DFT results

r2SCAN+rVV10 gives La2ZnSe4 (space group Fd-3m) (at 300 K) a phonon frequency at which cumulative κ_lat reaches 50% of the total of 32 cm-1 and a phonon frequency at which cumulative κ_lat reaches 90% of the total of 83 cm-1.
r2SCAN gives Ag1 B2 Ba2 O6 (space group C2/m) (evaluated at temperature T = 300 K) a phonon frequency at which cumulative κ_lat reaches 50% of the total of 50 cm-1 and a phonon frequency at which cumulative κ_lat reaches 90% of the total of 220 cm-1.
r2SCAN predicts that O8 P2 Sn1 Sr1 (space group C2/c) (evaluated at temperature T = 300 K) has a phonon frequency at which cumulative κ_lat reaches 50% of the total of 55 cm-1 and a phonon frequency at which cumulative κ_lat reaches 90% of the total of 212 cm-1.
r2SCAN predicts that MgTiRhGa (space group F-43m) (at 300 K) has a phonon frequency at which cumulative κ_lat reaches 50% of the total of 88 cm-1 and a phonon frequency at which cumulative κ_lat reaches 90% of the total of 151 cm-1.
r2SCAN gives Ca2Mg2As2O (space group I4/mmm) (at 300 K) a phonon frequency at which cumulative κ_lat reaches 50% of the total of 93 cm-1 and a phonon frequency at which cumulative κ_lat reaches 90% of the total of 189 cm-1.
r2SCAN+U predicts that the magnesium manganese gallium oxide MgMn2GaO6 (space group P1) (evaluated at temperature T = 300 K) has a phonon frequency at which cumulative κ_lat reaches 50% of the total of 85 cm-1 and a phonon frequency at which cumulative κ_lat reaches 90% of the total of 206 cm-1.
r2SCAN predicts that LaYbS3 (space group Pnma) (at 600 K) has a phonon frequency at which cumulative κ_lat reaches 50% of the total of 39 cm-1 and a phonon frequency at which cumulative κ_lat reaches 90% of the total of 111 cm-1.
r2SCAN+U gives the gallium chromium tin oxide GaCrSnO6 (space group P4_2nm) (evaluated at temperature T = 600 K) a phonon frequency at which cumulative κ_lat reaches 50% of the total of 91 cm-1 and a phonon frequency at which cumulative κ_lat reaches 90% of the total of 264 cm-1.